We ran RPBE//rev-vdW-DF2 on the reaction MoO2(acac)2* → MoO(acac)2* + O* on Mo(110) precovered with 24.0 B per nm² (1.75 nm² cell, acac: acetylacetonate) (remark: the barrier may be too high, as the path starts above the reactants' lowest state; the search may have missed a lower arrangement of the layer; it binds differently on the clean surface) and found that its coverage-induced shift of the transition-state energy from its clean-surface value, both relative to the gas phase is 2.59 eV.

When the step RhCl3* + Si* → RhCl2* + SiCl* on Rh(111) with a preadsorbed Si coverage of 9.9 nm⁻² (lateral cell area: 1.01 nm²) is calculated with rev-vdW-DF2 (remark: this method missed its lab check on clean surfaces' barriers; the clean surface's value is doubtful), the coverage-induced shift of the transition-state energy from its clean-surface value, both relative to the gas phase is -0.47 eV.

When the reaction RuCp2* → Ru(Cp)* + (Cp)* on Ru(10-15) precovered with 11.8 H per nm² (lateral cell area: 1.69 nm²) is calculated with RPBE//rev-vdW-DF2 (remark: it binds differently on the clean surface), the coverage-induced shift of the transition-state energy from its clean-surface value, both relative to the gas phase is 1.16 eV.

We ran optB88-vdW//rev-vdW-DF2 on the reaction Ir(hfac)(CO)2* → Ir(CF3C(O)CC(CF3)O)(CO)2* + H* on Ir(111) precovered with 11.2 Al per nm² (1.61 nm² cell, hfac: hexafluoroacetylacetonate) (remark: the same calculation in rev-vdW-DF2 missed its lab check on clean surfaces' barriers; the surface itself rearranges; the layer rearranges into a higher form than its reference, and a lower one may exist; the search may have missed a lower arrangement of the layer; only an estimate, as no saddle converged; it binds differently on the clean surface; further bonds break past the saddle) and found that its coverage-induced shift of the transition-state energy from its clean-surface value, both relative to the gas phase is -1.95 eV.